K3Cr(CN)6 (P21/c): calculated and measured properties

Density. Calculations give 1.77 g/cm³ with r²SCAN. Measurements give 1.71 g/cm³.